DFT results

ωB97X-D3(BJ) run on product complex for the gas-phase ligand-exchange reaction RuOF4 + Al(C2H5)3 → RuO(C2H5)F3 + Al(C2H5)2F, S = 0 finished: Al-F distance (bond that the reaction forms) = 1.80 Å, Al-F Mayer bond order (bond that the reaction forms) = 0.57
ωB97X-D3(BJ) run on prereaction complex for the ligand exchange TiH3F(g) + AlH3(g) → TiH4(g) + AlH2F(g), S = 0 finished: Al-F distance (bond that the reaction forms) = 3.96 Å, Al-F Mayer bond order (bond that the reaction forms) = 0.00